Computed values

Q: What does r²SCAN give for FePd9Sb2 (space group P4/mmm, No. 123)?
A: The main component Vzz of the EFG tensor at Fe is -0.44 ×10²¹ V/m², the asymmetry parameter of the electric field gradient at Fe is 0.00, the main component Vzz of the EFG tensor at Sb is 0.66 ×10²¹ V/m², the asymmetry parameter of the electric field gradient at Sb is 0.00, the size of the Sb NMR quadrupolar coupling CQ is 8.73 MHz and the highest NQR transition frequency for Sb is 2.62 MHz.

Q: What does r²SCAN give for Ni7B3 (space group P63mc, No. 186)?
A: The main component Vzz of the EFG tensor at B is -0.57 ×10²¹ V/m², the asymmetry parameter of the electric field gradient at B is 0.14, the size of the B NMR quadrupolar coupling CQ is 0.560 MHz and the highest NQR transition frequency for B is 0.281 MHz.

Q: What does r²SCAN+rVV10 give for C22H36N6NiO2S4 (space group P-1, No. 2)?
A: The main component Vzz of the EFG tensor at Ni is -16.0 ×10²¹ V/m², the asymmetry parameter of the electric field gradient at Ni is 0.27, the size of the Ni NMR quadrupolar coupling CQ is 62.8 MHz, the highest NQR transition frequency for Ni is 31.7 MHz, the main component Vzz of the EFG tensor at O is -12.5 ×10²¹ V/m² and the asymmetry parameter of the electric field gradient at O is 0.53.

Task: estimate the r²SCAN+rVV10 result for TiV2Se4S2 (space group P3m1, No. 156).
Answer: main component Vzz of the EFG tensor at Ti -5.34 ×10²¹ V/m², asymmetry parameter of the electric field gradient at Ti 0.00, size of the Ti NMR quadrupolar coupling CQ 31.9 MHz and highest NQR transition frequency for Ti 6.83 MHz